Computed values

Task: estimate the HSE06 result for the (010) facet of orthorhombic Mo1 O8 Ti1 V2 (Immm, no. 71) (9.8-Å-thick slab).
Answer: net magnetic moment 0.33 μB/atom

Q: What does PBEsol give for Ga-site Al in cubic C1 Ga2 Ti6 (Fm-3m, no. 225) (1 out of 8) (remark: doubtful: the average over energy may be far from the value at the Fermi level itself, and can even change the other way)?
A: The spin polarisation near the Fermi level is -3.22 %.

Q: What does PET-OMat-S (machine-learned potential) give for tetragonal La3 N3 Ni2 Sb2 (I4/mmm, no. 139)?
A: The volume is 18.5 Å³/atom.

Q: What does HSE06 give for the (11-20) surface of YVN2 (P63/mmc) (7.7 Å film) (remark: doubtful)?
A: The calculated band gap is 0.00 eV.

Task: estimate the PBEsol result for B1 KBr.
Answer: onset of strong absorption (10 per μm) 5.256 eV, reflectance at 589 nm 7.318 %, refractive index at 589 nm 1.742, extinction coefficient at 589 nm 0.000, refractive index at 193 nm 2.406 and extinction coefficient at 193 nm 0.645
Experiment gives KBr (Fm-3m) a refractive index of 1.537 (extrapolated to infinite wavelength).

Task: estimate the PBEsol result for monoclinic Ba4 Cd1 O4 S4 Zn3 (Cm, no. 8).
Answer: energy of mixing from BaCdOS and BaZnOS in the P63mc structure 1.021 meV/atom

Task: estimate the PET-OMat-S (machine-learned potential) result for Ga-site Sn (4-fold site) in orthorhombic Ag1 Au4 Ga3 Sr2 (C222, no. 21) (1 out of 9).
Answer: substitution energy -0.23 eV

Task: estimate the PBEsol result for neutral antisite La on the Mg sublattice in hexagonal La1 Mg1 Pd1 (P-62m, no. 189) (27-atom simulation cell, with respect to the elemental phases).
Answer: formation energy 0.66 eV

Task: estimate the r2SCAN result for the (010) facet of monoclinic Cu2 Hg1 Se1 Si1 Te3 (Cm, no. 8) (8.5-Å-thick slab) (remark: doubtful: the cells may differ in a second way, such as a distortion that only some of them made, so their differences needn't come from the stated change).
Answer: electron affinity 4.23 eV

Q: What does HSE06 give for the (001) facet of orthorhombic ordered Sn₀.₅Ge₀.₅O₂ (Pmmm, no. 47) (9.8-Å-thick slab)?
A: The mean distance to the nearest neighbour is 1.929 Å, the distance between the film's outermost nuclei is 8.696 Å and the shortest distance between two atoms is 1.828 Å.

Q: What does r2SCAN give for Pt-site vanadium in trigonal Pt1 S6 Zr2 (P-3m1, no. 164) (1 out of 4) (remark: doubtful: it includes the strain energy of another functional's geometry)?
A: The substitution energy is -0.67 eV.

Task: estimate the PBEsol result for a neutral Ni vacancy (site 3 of 3) in monoclinic Fe5 Mn1 Ni3 Pd3 (Cm, no. 8) (supercell of 36 atoms).
Answer: density of states within about 0.4 eV of the Fermi level 0.852 states/eV per atom, spin polarisation near the Fermi level -33.79 %, net spin moment of the cell 60.3 μB and largest spin moment on one atom 3.531 μB